First-principles data

An isolated [010] nanowire with a diameter of 0.61 nm, made of Ru2Si (space group Pnma, #62) (modeled as a periodic Ru6Si3 cell of 9 atoms) was studied in r2SCAN meta-GGA (remark: not checked against measurements; magnetic here, unlike the bulk, perhaps spuriously), where its energy per atom relative to the bulk crystal at 0 K equals 1.425 eV/atom and its excess energy per unit nominal surface area at 0 K equals 2.67 J m-2.
Within PBEsol on rescaled r2SCAN geometries, a free-standing (111) nanofilm (thickness 1.09 nm) of AlNb3 (space group Pm-3n, #223) (15-layer slab, Al-terminated on both sides) (remark: not checked against measurements) is found to have an energy ΔE above the bulk crystal at T = 0 K with Al metal as the reservoir for atoms in excess of stoichiometry of 0.404 eV/atom and a surface energy per nominal area at 0 K (excess atoms referenced to Al metal) of 2.04 J m-2.
Within r2SCAN meta-GGA, a free-standing (111) nanofilm (thickness 1.85 nm) of AlTi (space group P4/mmm, #123) (slab of 8 atomic layers, Miller indices based on the 4-atom cell) (remark: not checked against measurements; magnetic here, unlike the bulk, perhaps spuriously) is found to have an energy per atom relative to the bulk crystal at 0 K of 0.182 eV/atom and an excess energy per unit nominal surface area at 0 K of 1.68 J m-2.
A free-standing (110) nanofilm (thickness 0.21 nm) of Al2Au (space group Fm-3m, #225) (thickness of 1 atomic plane) was studied in PBEsol on rescaled r2SCAN geometries (remark: not checked against measurements), where its energy per atom relative to the bulk crystal at 0 K equals 1.248 eV/atom and its excess energy per unit nominal surface area at 0 K equals 1.18 J m-2.
An isolated [001] nanowire with a diameter of 0.63 nm, made of Pt2Si (space group I4/mmm, #139) (modeled as a periodic Pt8Si4 cell of 12 atoms) was studied in RPBE on rescaled r2SCAN geometries (remark: not checked against measurements), where its energy per atom relative to the bulk crystal at 0 K equals 0.923 eV/atom and its excess energy per unit nominal surface area at 0 K equals 1.47 J m-2.
Within RPBE on rescaled r2SCAN geometries, a free-standing 1.9 nm thick (10-11) film of Re (space group P63/mmc) (18 atomic layers, both faces Re-terminated and cut 0.35 Å above the next layer) (remark: not checked against measurements) is found to have an energy per atom relative to the bulk crystal at 0 K of 0.309 eV/atom and an excess energy per unit nominal surface area at 0 K of 3.13 J m-2.
Within PBEsol on rescaled r2SCAN geometries, an isolated [110] nanowire with a diameter of 0.45 nm, made of AlOs (space group Pm-3m, #221) (modeled as a periodic Al3Os2 cell of 5 atoms) (remark: not checked against measurements; partly reconstructed from the ideal cut) is found to have an energy ΔE above the bulk crystal at T = 0 K with Al metal as the reservoir for atoms in excess of stoichiometry of 1.832 eV/atom and a surface energy per nominal area at 0 K (excess atoms referenced to Al metal) of 2.45 J m-2.
Within PBEsol on rescaled r2SCAN geometries, an isolated [100] nanowire with a diameter of 0.97 nm, made of AlMo3 (space group Pm-3n, #223) (modeled as a periodic Al6Mo18 cell of 24 atoms) (remark: not checked against measurements) is found to have an energy per atom relative to the bulk crystal at 0 K of 1.276 eV/atom and an excess energy per unit nominal surface area at 0 K of 3.30 J m-2.
Within r2SCAN meta-GGA, a free-standing 0.66 nm thick (101) film of Ru2Al3 (space group I4/mmm) (11 atomic layers, both faces Al-terminated and cut 0.58 Å above the next Al layer) (remark: not checked against measurements) is found to have an energy ΔE above the bulk crystal at T = 0 K with Al metal as the reservoir for atoms in excess of stoichiometry of 0.458 eV/atom and a surface energy per nominal area at 0 K (excess atoms referenced to Al metal) of 1.80 J m-2.
Within RPBE on rescaled r2SCAN geometries, an isolated [100] nanowire with a diameter of 0.47 nm, made of Al2Pt (space group Fm-3m, #225) (modeled as a periodic Al4Pt2 cell of 6 atoms) (remark: not checked against measurements) is found to have an energy per atom relative to the bulk crystal at 0 K of 1.253 eV/atom and an excess energy per unit nominal surface area at 0 K of 1.35 J m-2.
Within RPBE on rescaled r2SCAN geometries, a free-standing 0.81 nm diameter [100] nanowire of IrSi (space group Pnma) (20 atoms per repeat, as Ir10Si10) (remark: not checked against measurements; partly reconstructed from the ideal cut) is found to have an energy per atom relative to the bulk crystal at 0 K of 0.769 eV/atom and an excess energy per unit nominal surface area at 0 K of 1.72 J m-2.
A free-standing (010) nanofilm (thickness 0.64 nm) of AlCu3 (space group Pmmn, #59) (a shorter than b, 5 atomic layers, Al/Cu-terminated on both faces) was studied in RPBE on rescaled r2SCAN geometries (remark: not checked against measurements), where its energy ΔE above the bulk crystal at T = 0 K with Al metal as the reservoir for atoms in excess of stoichiometry equals 0.290 eV/atom and its surface energy per nominal area at 0 K (excess atoms referenced to Al metal) equals 1.18 J m-2.
Within r2SCAN meta-GGA, an isolated [111] nanowire with a diameter of 0.94 nm, made of OsSi (space group Pm-3m, #221) (modeled as a periodic Os14Si14 cell of 28 atoms) (remark: not checked against measurements) is found to have an energy per atom relative to the bulk crystal at 0 K of 0.797 eV/atom and an excess energy per unit nominal surface area at 0 K of 2.37 J m-2.
An isolated [10-10] nanowire with a diameter of 0.62 nm, made of Al3Cu2 (space group P-3m1, #164) (modeled as a periodic Al9Cu6 cell of 15 atoms) was studied in r2SCAN meta-GGA (remark: not checked against measurements; magnetic here, unlike the bulk, perhaps spuriously), where its energy per atom relative to the bulk crystal at 0 K equals 0.902 eV/atom and its excess energy per unit nominal surface area at 0 K equals 1.56 J m-2.
Within r2SCAN meta-GGA, a free-standing (001) nanofilm (thickness 1.75 nm) of Ni2Si (space group Pnma, #62) (slab of 30 atomic layers cleaved to leave Ni 0.64 Å above the underlying Si plane on each face) (remark: not checked against measurements) is found to have an energy per atom relative to the bulk crystal at 0 K of 0.168 eV/atom and an excess energy per unit nominal surface area at 0 K of 2.21 J m-2.
Within r2SCAN meta-GGA, a free-standing 1.02 nm diameter [10-10] nanowire of Ti (space group P63/mmc) (24 atoms per repeat) (remark: not checked against measurements; magnetic here, unlike the bulk, perhaps spuriously) is found to have an energy per atom relative to the bulk crystal at 0 K of 0.916 eV/atom and an excess energy per unit nominal surface area at 0 K of 2.16 J m-2.
Within PBEsol on rescaled r2SCAN geometries, a free-standing (0001) nanofilm (thickness 1.93 nm) of IrAl3 (space group P63/mmc, #194) (15-atomic-layer slab with two Al-terminated surfaces, each cleaved 1.32 Å above the underlying mixed Al–Ir layer) (remark: not checked against measurements) is found to have an energy per atom relative to the bulk crystal at 0 K of 0.156 eV/atom and an excess energy per unit nominal surface area at 0 K of 1.59 J m-2.
Within r2SCAN meta-GGA, an isolated [2-1-10] nanowire with a diameter of 0.83 nm, made of TaSi2 (space group P6222, #180) (modeled as a periodic Ta6Si12 cell of 18 atoms) (remark: not checked against measurements; partly reconstructed from the ideal cut) is found to have an energy per atom relative to the bulk crystal at 0 K of 0.898 eV/atom and an excess energy per unit nominal surface area at 0 K of 2.07 J m-2.
Within PBEsol on rescaled r2SCAN geometries, a free-standing (10-11) nanofilm (thickness 0.41 nm) of VSi2 (space group P6222, #180) (9-atomic-layer slab with two Si-terminated surfaces, each cleaved 0.60 Å above the underlying Si layer) (remark: not checked against measurements) is found to have an energy per atom relative to the bulk crystal at 0 K (excess atoms referenced to diamond-structure Si) of 0.837 eV/atom and an E_excess/A_nominal at 0 K (surplus atoms vs. diamond Si) of 2.19 J m-2.
Within RPBE on rescaled r2SCAN geometries, a free-standing (010) nanofilm (thickness 0.17 nm) of PdSi (space group Pnma, #62) (thickness of 1 atomic plane) (remark: not checked against measurements; as cut, the layer is separate chains rather than a bonded sheet; partly reconstructed from the ideal cut) is found to have an energy per atom relative to the bulk crystal at 0 K of 1.403 eV/atom and an excess energy per unit nominal surface area at 0 K of 1.28 J m-2.
A free-standing (101) nanofilm (thickness 1.22 nm) of ZrAl3 (space group I4/mmm, #139) (D0₂₃ structure, symmetric Al-terminated slab of 25 layers, cut 0.49 Å above the next Al atomic plane) was studied in r2SCAN meta-GGA (remark: not checked against measurements), where its energy ΔE above the bulk crystal at T = 0 K with Al metal as the reservoir for atoms in excess of stoichiometry equals 0.339 eV/atom and its surface energy per nominal area at 0 K (excess atoms referenced to Al metal) equals 1.92 J m-2.
A free-standing (100) nanofilm (thickness 0.44 nm) of TaN (space group Fm-3m, #225) (2-layer slab) was studied in r2SCAN meta-GGA (remark: not checked against measurements), where its energy per atom relative to the bulk crystal at 0 K equals 0.310 eV/atom and its excess energy per unit nominal surface area at 0 K equals 1.03 J m-2.
Within r2SCAN meta-GGA, a free-standing 0.55 nm diameter [110] nanowire of W2N (space group I41/amd) (12 atoms per repeat, as W8N4) (remark: not checked against measurements; partly reconstructed from the ideal cut; magnetic here, unlike the bulk, perhaps spuriously) is found to have an energy per atom relative to the bulk crystal at 0 K of 1.497 eV/atom and an excess energy per unit nominal surface area at 0 K of 2.74 J m-2.
Within PBEsol on rescaled r2SCAN geometries, a free-standing (110) nanofilm (thickness 4.8 nm) of Al2Cu (space group I4/mcm, #140) (45-atomic-layer slab with two Al-terminated surfaces, each cleaved 1.35 Å above the underlying Al layer) (remark: not checked against measurements) is found to have an energy ΔE above the bulk crystal at T = 0 K with Al metal as the reservoir for atoms in excess of stoichiometry of 0.045 eV/atom and a surface energy per nominal area at 0 K (excess atoms referenced to Al metal) of 1.19 J m-2.